Calculated properties

a-InGaZnO4 functionalized with OH at 6.9 groups/nm², surface Ga atom (bonded to 4 O, and to N of the adsorbate; 0.8 Å below the adsorbate-free surface's top heavy atom) beside intact adsorbed Hf(NEtMe)4, at a coverage of 0.43/nm²
functional: PBEsol ΔSCF on r²SCAN+rVV10 geometries
remark: its lab check passed, but had no case like this; one small patch, and a learned potential made the glass; the surface is metastable, as it has a lower form; its calibration, in a metal, may not carry over; at best metastable, as a reacted form is lower
binding energy Eb of the gallium 2p3/2 level with respect to the vacuum level of the surface without adsorbates (calibrated to one measured line): 1121.56 eV

titanium (space group P63/mmc, No. 194), Li on a lattice site (Li_Ti)
functional: optB86b-vdW on r²SCAN geometries
remark: not checked against measurements
heat of solution of Li from bulk lithium: 0.92 eV